When a substitutional tungsten impurity on a host site 2.3 Å below the stepped (10-15) face of ruthenium is calculated with BEEF-vdW on rescaled rev-vdW-DF2 geometries (remark: the same calculation in rev-vdW-DF2 missed its lab check on pure metals), the substitution energy (W taken from solid W, Ru returned to solid Ru) is -0.60 eV and the segregation energy (from the like site 3.9 Å deep, negative if this site is favored) is -0.26 eV.
When antiperovskite Y3InC (r²SCAN geometry) is calculated with HSE06 (remark: its Fermi surface is small, so slight doping could change this greatly), the mean Fermi velocity is 3.56 ×10⁵ m/s.
We ran PBEsol ΔSCF on r2SCAN geometries on a Si interstitial (Si_i) in alpha-quartz silica (#154) (charge +2, atom: Si with 2 O at 1.62 to 1.99 Å, part of the defect) (remark: such values missed their lab check; the frozen core may make Si's shifts 10 to 20% too large) and found that its core-level Si 2p binding-energy shift (relative to the perfect crystal) is 1.17 eV.
When the aqueous cleavage of the Si-B bond of Si(OH)3-BH3⁻ (a cluster model of boron-doped silicon) by OH⁻ (3 further explicit waters, etchant at 1 mol/L, a second alternative to the lowest path found, direct path with no adduct) is calculated with r2SCAN-D4/SMD//B3LYP-D4 (remark: this method missed its lab check; continuum solvation is poor at so high a charge), the Gibbs energy barrier at 25 °C (largest rise from the reactants or any minimum reached first) is 131.8 kJ/mol.
When the gas-phase dissociative ionization e⁻ + TaO(OH)2 → Ta(OH)2 + O⁺ + 2 e⁻ is calculated with PBE0-D3(BJ)//ωB97X-D3(BJ) (remark: not checked against measurements; a ground state's spin is unsure), the thermochemical threshold energy at 0 K is 21.63 eV.
When dissociative ionization of gas-phase WHF4 by electron impact to give WHF3⁺ + F + 2e⁻ is calculated with CCSD(T)//ωB97X-D3(BJ) (remark: not checked against measurements), the thermochemical threshold energy at 0 K is 13.54 eV.
When one bismuth atom on free-standing monolayer 1H-WS2 with one tungsten vacancy is calculated with HSE06+rVV10 on r2SCAN+rVV10 geometries (remark: the same calculation in r2SCAN+rVV10 missed its lab check), the binding energy (at its deepest site, against the free atom, positive if bound) is 3.88 eV, the energy relative to the free atom (at the transition state for passing through) is -1.46 eV, the energy relative to an adatom on the pristine sheet (at its deepest site) is -3.56 eV and the energy relative to an adatom on the pristine sheet (at the transition state for passing through) is -1.14 eV.
When a free-standing 0.62 nm thick (111) film of NiSi2 (Fm-3m) (6 atomic layers, both faces Si-terminated and cut 0.78 Å above the next Ni layer, with 8 O atoms/nm² adsorbed in an ordered layer on the top face) is calculated with r2SCAN (remark: this method missed its lab check on elements' work functions), the work function (mean of the top and bottom faces) is 5.45 eV.
We ran PBEsol on r2SCAN+rVV10 geometries on an isolated slab with 8 metal-atom layers built from bulk ferroelectric Pca21 Hf0.5Zr0.5O2 in the (101) orientation (polar c axis, layer-by-layer Hf/Zr ordering, coverage of 4 H2O on each face with 1 H⁺ relocated from the positive to the negative face, both per 37 Å²) (remark: not checked against measurements; some molecules are loosely bound and turn easily; sensitive to the arrangement of H) and found that its vacuum level at the polarization's positive face minus that at its negative face is 1.25 eV.
We ran DD-PBE0 on HSE06 geometries on interstitial Cu in α-Al2O3 (R-3c) (charge +3, spin 1, about S6 symmetry, nucleus: Cu with 6 O at 1.92 Å, part of the defect and with the most spin) (remark: transition-metal guests' couplings missed their lab check; the orbital term is left out, and may be large) and found that its axial ⁶³Cu hyperfine coupling b (A∥ = a + 2b) is -8.65 MHz.
When an O vacancy complexed with added hydrogen near the interface of a HfO2 film with its Si(001) substrate (0.3 Å into the amorphous HfO2 from interface 1, the upper (001) face of Si against HfO2) is calculated with HSE06 (remark: one site in one model), the net spin moment (charge state 0) is 1 μB, the length of the H atom's shortest bond, to Si (charge state 0) is 1.51 Å, the intrinsic atomic orbital (IAO) charge of the H atom (charge state 0) is -0.17 e and the largest Hirshfeld spin of one atom, on Si (charge state 0) is 0.47 μB.
When an O atom (bonded to 2 Ga and 1 Zn; 3.17 Å from the defect) at an O vacancy holding one H (charge +1; as H on metal; the missing O was bonded to 2 Ga and 1 Zn; nearest metals Ga at 1.9 Å, Zn at 1.9 Å, Ga at 2.4 Å, Ga at 3.7 Å and Zn at 3.9 Å) in amorphous oxide with a metal composition of In:Ga:Zn = 1:3:2 is calculated with r2SCAN (remark: such values missed their lab check; a learned potential made the glass), the quadrupole coupling C_Q of ¹⁷O is 4.75 MHz and the field-gradient asymmetry η is 0.20.
We ran RPBE ΔSCF on r2SCAN+rVV10 geometries on a C atom (in C10H9Ru; bonded to 2 C and Ru, and to 3 Co of the surface) of reacted RuCp2 (split into C10H9Ru (on Co) and H (on Co)) on clean Co(0001) surface (areal coverage of 1.19 per square nanometer) (remark: its lab check passed, but had no case like this; other products may be lower) and found that its core-level C 1s binding energy (from the Fermi level, calibrated to one measured line) is 284.33 eV.
We ran PBEsol on random substitution of iridium by fluorine in IrAl (#221) (defect-to-lattice-site ratio 2.8:100, corresponding to 6% of the iridium positions) (remark: many defects may have changed form on relaxing) and found that its root-mean-square displacement of the atoms from their lattice sites is 0.14 Å and its largest principal strain against the perfect crystal at equal volume (in any cell, uncertain by up to 2 points) is 0.4 %.
We ran PBEsol ΔSCF on r2SCAN+rVV10 geometries on a C atom (in C3H9Si; bonded to 3 H and Si; C-Si 1.86 Å; one of 2 alike) of the adsorbed product of the step SiMe3(NMe2) → SiMe3* + NMe2* on clean bixbyite In2O3(111) surface (areal coverage of 0.56 per square nanometer) (remark: not checked against measurements; the product may have lower forms) and found that its core-level C 1s binding-energy shift (relative to C bonded to 3 H and Si in gaseous SiMe3(NMe2)) is -0.64 eV.
We ran r2SCAN+SOC on LuNi2Si2 (#139) (r²SCAN geometry) and found that its product ρλ of resistivity and mean free path (constant mean free path, along a) is 11.6 ×10⁻¹⁶ Ω m², its product ρλ of resistivity and mean free path (constant mean free path, along c) is 7.46 ×10⁻¹⁶ Ω m² and its product ρλ of resistivity and mean free path (constant mean free path, from the conductivity's mean over directions) is 9.77 ×10⁻¹⁶ Ω m².
We ran r2SCAN-D4//ωB97X-D3(BJ) on the gas-phase dissociative ionization e⁻ + SeHBr → SeBr⁺ + H + 2 e⁻ (remark: not checked against measurements) and found that its thermochemical threshold energy at 0 K is 11.92 eV.
When the Hf–Pb pair (neutral atoms, isolated) (lowest-lying state found, central collision (b = 0), energy in the centre-of-mass frame) is calculated with scalar-relativistic CCSD(T) (remark: not checked against measurements; lacks spin-orbit coupling, which matters here), the distance of closest approach (at 1 eV) is 2.114 Å, the distance of closest approach (at 3 eV) is 2.016 Å, the distance of closest approach (at 10 eV) is 1.823 Å, the distance of closest approach (at 30 eV) is 1.583 Å and the distance of closest approach (at 100 eV) is 1.287 Å.
We ran HISS on an O vacancy near the interface of amorphous SiO2 on amorphous InGaZnO4 (5.6 Å into the amorphous SiO2 from interface 2, at a site bonded to 2 Si) (remark: one site in one model; a metastable level in HSE06; the same calculation in HSE06 missed its lab check) and found that its transition level above valence band of amorphous InGaZnO4 (+1/0) is 1.18 eV.
When pseudomorphic Ir on Ta(100) is calculated with rev-vdW-DF2 (remark: the same calculation in r2SCAN+rVV10 missed its lab check on wetting), the energy per atom to add monolayer 1 from the unstrained bulk metal (negative if it wets) is -1.27 eV, the energy per atom to add monolayer 2 from the unstrained bulk metal is 0.99 eV, the energy per atom to add monolayer 3 from the unstrained bulk metal is 0.38 eV, the change in surface energy from the first monolayer, against the bulk metal is -1.87 J/m², the binding energy per atom of the first monolayer against free atoms (positive if bound) is 8.98 eV and the energy per atom to bury the first monolayer under the substrate's top layer is 0.51 eV.
When gaseous HfF(NH2) (name: amidofluorohafnium) is calculated with r2SCAN-D4//ωB97X-D3(BJ) (remark: not checked against measurements), the anion vertical detachment energy is 0.64 eV.
We ran optB88-vdW//rev-vdW-DF2 on Si-terminated C49-TiSi2(021) (lattice parameters a < c < b) covered with atomic oxygen (cell cross-section 1.36 nm^2) (remark: not checked against measurements; the surface itself rearranges; lies above a mixture of thinner and denser layers in rev-vdW-DF2; may be far too high, as forms that rebuild the surface were set aside) and found that its mean formation energy per adsorbate (13.3 per nm², against O2(g)) is -3.76 eV.
We ran LAK on r2SCAN geometries on an O atom (bonded to 2 Ga and 1 Zn; 2.80 Å from the defect) at an O vacancy (charge +2; the missing O was bonded to 2 In and 1 Ga; nearest metals In at 2.5 Å, In at 2.6 Å, Ga at 2.6 Å, Ga at 3.2 Å and Zn at 3.2 Å) in amorphous InGaZnO4 quenched at 3 K/ps (remark: such values missed their lab check; a learned potential made the glass) and found that its quadrupole coupling C_Q of ¹⁷O is 4.98 MHz.
We ran r2SCAN+rVV10 on GaEt3 adsorbed on bare Ge(100), with buckled dimers (p(2×2)) (adsorbed without dissociation, 0.78/nm²) (remark: at best metastable, as a reacted form is lower in r2SCAN+rVV10) and found that its shortest bond from adsorbate Ga to surface Ge is 2.62 Å, its largest change in Ga-C bond length on adsorption is 0.100 Å and its largest change in C-H bond length on adsorption is 0.015 Å.